First-principles data

| Compound | Symmetry | Case | Theory | Mean Se 3d5/2 core-level binding energy from core-hole calculations [eV] | Site-to-site spread in Se 3d5/2 binding energy (max − min) [eV] |
|---|---|---|---|---|---|
| Ti3H4Se8 | P-1 | element: Se | r2SCAN, with a core hole | 53.70 | 1.57 |